binary-encounter-Bethe (BEB) theory on G0W0 levels//ωB97X-D3(BJ) run on gaseous VOBr, name: bromooxovanadium (remark: not checked against measurements) finished: kiz (Maxwellian, Te = 2 eV) = 3.2e-16 m³/s, kiz (Maxwellian, Te = 3 eV) = 2.6e-15 m³/s, kiz (Maxwellian, Te = 5 eV) = 1.6e-14 m³/s, kiz (Maxwellian, Te = 10 eV) = 7.4e-14 m³/s
r2SCAN+rVV10//rev-vdW-DF2 run on SiH3SiH2SiH2 adsorbate on delta-Ni2Si(100) indexed with b < a < c, Ni termination, precovered with Cl at 5.7 nm⁻², lateral cell area: 1.05 nm² (remark: the same calculation in rev-vdW-DF2 missed its lab check on clean surfaces; an adsorbate has partly split) finished: formation energy ΔEf with respect to gaseous SiH4 and H2 = -1.89 eV, change in adsorption energy relative to the clean surface (positive = weaker binding) = 2.26 eV
DFT (PBEsol) run on B diffusion along the Σ5 (001) twist grain boundary in bcc W (remark: the same calculation in r2SCAN missed its lab check) finished: ΔE for moving the solute from its most stable bulk W site to the segregation site (negative = downhill) = -4.32 eV
r2SCAN on HSE06 geometries run on hexagonal germanium dioxide, vacancy–Al complex (V_O–Al_Ge), charge 0, spin 1/2, about C1 symmetry, nucleus: Al with 4 O at 1.69 to 1.97 Å, part of the defect, 4.35 Å from the atom with the most spin (remark: the isotropic part lacks core polarization) finished: ²⁷Al Fermi contact coupling A_iso = -0.10 MHz, ²⁷Al anisotropic hyperfine constant b (A∥ = a + 2b) = 0.30 MHz
r2SCAN on r2SCAN+rVV10 geometries run on bare wurtzite ZnO(10-10), surface O atom (bonded to 4 Zn; 0.1 Å below the adsorbate-free surface's top heavy atom) beside reacted NF3 (split into FN (on O) and 2 × F (on Zn)), coverage 0.75 per nm² (remark: other products may be lower) finished: ground-state Bader charge of O = -1.26 e, Bader charge on core-ionised O, counting the hole's positive charge = -0.79 e
HSE06 hybrid DFT run on magnesium oxide, Ti–Al complex (Ti_Mg–Al_Mg), charge 0, spin 3/2, about C2v symmetry, nucleus: Al with 6 O at 1.91 to 1.99 Å, part of the defect, 3.0 Å from the atom with the most spin (remark: the isotropic part lacks core polarization) finished: principal ²⁷Al hyperfine coupling of smallest magnitude = 21.7 MHz, intermediate-magnitude principal value of the ²⁷Al hyperfine tensor = 21.9 MHz, largest-magnitude principal value of the ²⁷Al hyperfine tensor = 23.5 MHz
PBE0-D3(BJ)//ωB97X-D3(BJ) run on intermediate of the gas-phase ligand exchange WCl6 + Al(N(CH3)2)3 → W(N(CH3)2)Cl5 + Al(N(CH3)2)2Cl, singlet state, after bond formation but before bond cleavage (remark: not checked against measurements) finished: H_rel (298 K, separated reactants as zero) = -41.6 kJ mol⁻¹
r2SCAN meta-GGA run on F-43m AlSb containing 5.4×10²⁰ cm⁻³ of Si_Sb defects (3.12% of Sb sites), periodic impurity array (q = 0), undoped r2SCAN+rVV10 latt. params., w/o SOC (remark: not checked against measurements) finished: EV(doped) − EV(undoped) with the host cores aligned = 0.066 eV, Bloch spectral weight of the VB edge = 99 %, percentage contribution of silicon to the valence band maximum (VBM) = 2.1 %, host-core-aligned shift of the conduction band minimum (CBM) with doping = 0.040 eV, unfolded spectral weight of the conduction band minimum = 100 %, CBM weight on Si = 0.6 %
DD-PBE0 on HSE06 geometries run on hexagonal lanthanum oxide, La-site Mn, charge +2, spin 1, about C3v symmetry, nucleus: La with 7 O at 2.35 to 2.73 Å, 4.03 Å from the atom with the most spin, mean of 6 alike (remark: hardly checked against measurements for such a metal; the isotropic part lacks core polarization) finished: ¹³⁹La isotropic hyperfine coupling constant = 0.93 MHz, ¹³⁹La dipolar hyperfine term A_dip (A∥ = A_iso + 2A_dip) = -0.36 MHz
DFT-LDA run on GaN in the layered hexagonal phase constrained to stay flat, with As replacing 2.08% of the anions, Ga48N47As supercell, zero stress (remark: the same calculation in HSE06 missed its lab check) finished: computed Eg (counting any defect levels) = 1.40 eV
rev-vdW-DF2 run on α-cristobalite SiO2(101) with a single-silanol density of 4.9 nm⁻², band of the skeletal bend at N bonded to two C and Hf (mixed with the rock of CH3 bonded to C; the highest in wavenumber of 3 such; one mode per cell) at the reacting site after the step O-H* + Hf(NEt2)4 → O-Hf(NEt2)3* + HNEt2, A_cell = 1.6 nm² (remark: such values missed their lab check in r2SCAN+rVV10; the product may have lower forms) finished: wave number (harmonic) = 554 cm-1
DD-PBE0 on HSE06 geometries run on gallium nitride, Si–Mn complex (Si_Ga–Mn_Ga), charge 0, spin 5/2, about Cs symmetry, nucleus: Si with 4 N at 1.74 to 1.79 Å, part of the defect, 3.18 Å from the atom with the most spin finished: local spin population from Voronoi analysis = 0.009 electrons
r2SCAN+rVV10//rev-vdW-DF2 run on reaction RhCp(CO)2* → Rh(cyclo[CCHCHCHCH])(CO)2* + H* on Rh(100) (remark: the same calculation in rev-vdW-DF2 missed its lab check; an adsorbate's ring lies on the surface, and has nearly left its metal) finished: activation energy from the adsorbed reactant = 0.47 eV
HSE06 on r2SCAN geometries run on amorphous InGaZnO4 of low density (5.53 g/cm³), nearest metal to an H on metal at an O vacancy holding one H (charge -1; with two electrons trapped on metals) (remark: such values missed their lab check; a learned potential made the glass; some sites may ionize in a larger cell; some sites aren't minima in HSE06; some sites include a lasting rearrangement of the glass; most sites are probably less stable than at charge +1) finished: ⁷¹Ga nuclear quadrupole coupling constant C_Q (mean absolute value, 15 sites with Ga in that position) = 21.6 MHz, lowest gallium-71 quadrupolar coupling magnitude C_Q across 15 sites where the atom is gallium = 11.2 MHz, greatest absolute value of e²qQ/h (C_Q) for ⁷¹Ga among 15 such sites occupied by gallium = 34.5 MHz, 1σ scatter in the magnitude of C_Q(⁷¹Ga) over 15 sites occupied by Ga = 7.1 MHz
r2SCAN on PBEsol geometries run on Ta (Im-3m), randomly placed Ti atoms on Ta sites, 25.0 per 100 lattice sites finished: electronic density of states at the Fermi energy, N(EF) = 1.5 states/(eV atom)
r2SCAN meta-GGA run on am-Ga2O3, Ga atom (with a share of the trapped electrons; neighbours O at 1.89, 1.89 and 1.93 Å; nearest metal Ga at 2.54 Å; 4.1 Å from the defect) at interstitial H (charge -1; as a hydroxyl; nearest metals Ga at 2.4 Å, Ga at 2.5 Å, Ga at 2.7 Å, Ga at 2.7 Å and Ga at 2.8 Å) (remark: such values missed their lab check; a learned potential made the glass; metals trap two of the electrons) finished: gallium-71 quadrupolar coupling C_Q = -23.8 MHz, EFG tensor asymmetry = 0.48
HSE06 (relaxed in HSE06) run on O vacancy holding one H in amorphous In-W oxide (In:W = 14:1) (remark: a learned potential made the glass; not checked against measurements; only 6 of 12 sites gave a value) finished: σ over sites of the H insertion energy per atom, from H2 gas into the vacancy, empty charge state +2, filled charge state +1, EF = CBM = 0.21 eV
r2SCAN+rVV10 run on XeF2 on hydroxylated monoclinic HfO2(001) with 7.6 bridging OH per nm², adsorbed as the whole molecule, 0.95 per square nanometre (remark: at best metastable, as a reacted form is lower in r2SCAN+rVV10) finished: d_min(F_ads-Hf_surf) = 2.35 angstrom, largest adsorption-induced change in Xe-F bond length = 0.089 angstrom
PBEsol on HSE06 geometries run on β-Si3N4 (P63/m), Ge on Si's site next to Ge on Si's site, charge -1, spin 1/2, about C1 symmetry, nucleus: Si with 4 N at 1.66 to 1.74 Å, 3.07 Å from the atom with the most spin (remark: this charge is never the stable one) finished: local spin population from Voronoi analysis = 0.033 electrons
harmonic transition-state theory on r2SCAN+rVV10//rev-vdW-DF2 run on CH2CH(CH2)N(a) → CH2CHCH2(a) + N(a) on the Al-terminated (100) face of NiAl (remark: the same calculation in rev-vdW-DF2 missed its lab check on barriers) finished: log10(k1/s⁻¹), forward step, T = 200 °C = 1.8, log10(k1/s⁻¹), forward step, T = 300 °C = 3.9, log10(k1/s⁻¹), forward step, T = 400 °C = 5.3, log10 of the backward rate constant in site⁻¹ s⁻¹ at 300 °C and unit coverages = -0.3
r2SCAN meta-GGA run on tantalum diboride (No. 191), Ti diffusing interstitially finished: QTAIM charge of Ti in the ground-state configuration = 0.93 e, local magnetic moment on Ti in the most stable configuration = 0 Bohr magnetons, defect relaxation volume in the ground state = 25.3 Å^3, minimum Ti-B distance in the ground state = 1.99 angstrom
dielectric-dependent r2SCAN hybrid on r2SCAN geometries run on GaAs (F-43m), interstitial Cu at the Ga core of the Lomer edge dislocation, Burgers vector 1/2⟨110⟩, line along ⟨110⟩, glide plane (001), core structure: 5/7 ring, one defect per 16.0 Å of line (remark: the same calculation in r2SCAN missed its lab check in Si; includes the potential of a charged line, which depends on the cell; the crystal between the cell's cores is strongly sheared) finished: Eb to the dislocation (q = +1, Eb > 0 attractive) = 0.89 eV
r2SCAN meta-GGA run on amorphous In-Ga oxide (In:Ga = 1:5), Ga atom (bonded to 4 O at 1.82 to 2.00 Å), defect-free, quenched sample 5 (remark: such values missed their lab check; a learned potential made the glass) finished: gallium-71 quadrupolar coupling C_Q = 29.3 MHz, EFG tensor asymmetry = 0.76
r2SCAN meta-GGA run on Ir_i diffusion along the Σ3 (112)[1-10] symmetric tilt boundary in IrAl (CsCl type) (remark: not checked against measurements) finished: point-defect segregation energy from bulk IrAl (negative if exothermic) = -2.47 eV